DFT results

C6Cl6 (P21/c)
functional: HSE06+D3
remark: doubtful
orientationally averaged effective hole mass (harmonic average): 3.487 mₑ

orthorhombic Ba$_2$Bi$_2$O$_5$ (barium bismuth oxide) (#46)
functional: mTASK
orientationally averaged effective hole mass (harmonic average): 0.327 mₑ